Calculated properties

We ran PBEsol on a (110) film of Al2Co3Mg (about 8 Å thick, with thallium in place of the outermost aluminum) and found that its magnetic moment is 0.39 μB per atom. When a strontium dopant on a potassium site (site 2 of 2) in NbNaK2O4 [I-4] (substituted fraction x = 1/10) is calculated with HSE06, the calculated widest gap near the Fermi level is 5.076 eV and the calculated gap between filled and empty levels is 0.000 eV. When AlNiRuNb [F-43m] is calculated with SG4, the lowest optical phonon at the zone centre (negative if imaginary) is 142.9 cm⁻¹. When the (100) surface of Au2In2Bi [Cmc21] (6.4 Å film) is calculated with PBEsol+D3(BJ) (remark: doubtful), the density of states within about 0.2 eV of the Fermi level is 0.300 states/eV per atom.